{"compound": "centrosymmetric orthorhombic (Pbcn) HfO2 with Sc dopants on 6.25% of the metal sites and dopant-compensating vacancies on 1.56% of the O sites", "system": "film constrained in plane to the (001) net of the polar phase, biaxially strained by 0%, own lowest-energy orientation, alloy modeled by one Hf30Sc2O63 SQS", "method": "r2SCAN+rVV10", "mean qB(Sc) [e]": 2.12, "mean qB(Hf) [e]": 2.74, "mean qB(O) [e]": -1.37}
{"compound": "Sc/V co-substituted Hf0.5Zr0.5O2 (monoclinic, P21/c) with cation fractions of 9.38% and 9.38%, respectively", "system": "zero external stress, random alloy modelled by one Hf13Zr13Sc3V3O64 SQS", "method": "r2SCAN+rVV10", "mean qB(Sc) [e]": 2.12, "mean qB(Hf) [e]": 2.72, "mean qB(Zr) [e]": 2.68, "mean qB(V) [e]": 2.36, "mean qB(O) [e]": -1.31}
{"compound": "HfO2 in the tetragonal P42/nmc structure with Sc replacing 6.25% of the cations and H replacing 3.12% of the anions", "system": "zero external stress, random alloy modelled by one Hf30Sc2O62H2 SQS", "method": "r2SCAN+rVV10", "mean qB(Sc) [e]": 2.10, "mean qB(Hf) [e]": 2.73, "mean qB(O) [e]": -1.37, "mean qB(H) [e]": -0.63}
{"compound": "HfO2 in the antipolar Pbca structure, dual-substituted on the cation sublattice with 12.5% Sc and 6.25% Mo", "system": "zero external stress, random alloy modelled by one Hf26Sc4Mo2O64 SQS", "method": "r2SCAN+rVV10", "mean qB(Sc) [e]": 2.14, "mean qB(Hf) [e]": 2.73, "mean qB(Mo) [e]": 2.85, "mean qB(O) [e]": -1.33}